DFT results

| compound | system | theory | result |
|---|---|---|---|
| gaseous MoCl5(NH2) | name: amidopentachloromolybdenum | ωB97X-D3(BJ) | shortest Mo-Cl distance (center to ligand) 2.285 Å; longest Mo-Cl distance (center to ligand) 2.305 Å; Mo-N distance 1.906 Å; smallest Cl-Mo-Cl angle 85 degrees; largest Cl-Mo-Cl angle 162 degrees; smallest Cl-Mo-N angle 77 degrees |
| gaseous MoCl5(NMe3) | - | PBE0-D3(BJ) | shortest Mo-Cl distance (centre to ligand) 2.249 Å; longest Mo-Cl distance (centre to ligand) 2.321 Å; Mo-N distance (centre to ligand) 2.451 Å; intrinsic atomic orbital charge on the central Mo 1.24 e; Bader charge on the central Mo 2.16 e |
| gaseous MoCl5(NMe2) | - | PBE0-D3(BJ) | shortest Mo-Cl distance (centre to ligand) 2.299 Å; longest Mo-Cl distance (centre to ligand) 2.311 Å; Mo-N distance (centre to ligand) 1.948 Å; intrinsic atomic orbital charge on the central Mo 1.30 e; Bader charge on the central Mo 2.31 e |
| gaseous MoCl2(OH)⁻ | quintet, anion of: dichloro(hydroxo)molybdenum | ωB97X-D3(BJ) | shortest Mo-Cl distance (center to ligand) 2.410 Å; longest Mo-Cl distance (center to ligand) 2.427 Å; Mo-O distance 1.974 Å; Cl-Mo-Cl angle 150 degrees; smallest Cl-Mo-O angle 90 degrees; largest Cl-Mo-O angle 120 degrees |
| gaseous MoCl3(OiPr)⁺ | doublet, cation of: trichloro(isopropoxo)molybdenum | ωB97X-D3(BJ) | shortest Mo-Cl distance (center to ligand) 2.173 Å; longest Mo-Cl distance (center to ligand) 2.185 Å; Mo-O distance 1.741 Å; smallest Cl-Mo-Cl angle 102 degrees; largest Cl-Mo-Cl angle 110 degrees; smallest Cl-Mo-O angle 106 degrees |
| gaseous MoCl5(OEt) | - | PBE0-D3(BJ) | shortest Mo-Cl distance (centre to ligand) 2.282 Å; longest Mo-Cl distance (centre to ligand) 2.324 Å; Mo-O distance (centre to ligand) 1.800 Å; intrinsic atomic orbital charge on the central Mo 1.39 e; Bader charge on the central Mo 2.44 e |
| gaseous MoCl4(NEtMe) | name: tetrachloro(ethylmethylamido)molybdenum | ωB97X-D3(BJ) | shortest Mo-Cl distance (center to ligand) 2.252 Å; longest Mo-Cl distance (center to ligand) 2.332 Å; Mo-N distance 1.824 Å; smallest Cl-Mo-Cl angle 87 degrees; largest Cl-Mo-Cl angle 170 degrees; smallest Cl-Mo-N angle 94 degrees |
| gaseous MoCl3(OMe)⁻ | quartet, anion of: trichloro(methoxo)molybdenum | ωB97X-D3(BJ) | shortest Mo-Cl distance (center to ligand) 2.328 Å; longest Mo-Cl distance (center to ligand) 2.403 Å; Mo-O distance 1.898 Å; smallest Cl-Mo-Cl angle 98 degrees; largest Cl-Mo-Cl angle 147 degrees; smallest Cl-Mo-O angle 95 degrees |
| gaseous MoCl5(NHMe2) | name: pentachloro(dimethylamine)molybdenum | ωB97X-D3(BJ) | shortest Mo-Cl distance (center to ligand) 2.201 Å; longest Mo-Cl distance (center to ligand) 2.306 Å; Mo-N distance 2.336 Å; smallest Cl-Mo-Cl angle 87 degrees; largest Cl-Mo-Cl angle 164 degrees; smallest Cl-Mo-N angle 79 degrees |
| gaseous MoCl5(AsH3)⁻ | triplet, anion of: (arsine)pentachloromolybdenum | ωB97X-D3(BJ) | shortest Mo-Cl distance (center to ligand) 2.287 Å; longest Mo-Cl distance (center to ligand) 2.391 Å; Mo-As distance 2.613 Å; smallest As-Mo-Cl angle 75 degrees; largest As-Mo-Cl angle 175 degrees; smallest Cl-Mo-Cl angle 88 degrees |
| gaseous MoCl3Br2 | name: dibromotrichloromolybdenum | ωB97X-D3(BJ) | shortest Mo-Cl distance (center to ligand) 2.179 Å; longest Mo-Cl distance (center to ligand) 2.274 Å; Mo-Br distance (center to ligand) 2.381 Å; Br-Mo-Br angle 126 degrees; smallest Br-Mo-Cl angle 87 degrees; largest Br-Mo-Cl angle 117 degrees |